Calculated properties

Rb3Cd2Cl7 (I4/mmm) by DFT-LDA → electron effective mass 0.41 m_e
TaIrCu<sub>3</sub>Ni (R3m) by HSE → formation energy -0.13 eV per atom